DFT results

Calculations on Zr incorporated on the Si sublattice adjacent to S incorporated on the O sublattice in alpha-quartz SiO2 (defect charge +3, C1 point symmetry) with HSE06 at r²SCAN's lattice yield a bond length S-O (at the defect) of 1.583 Å.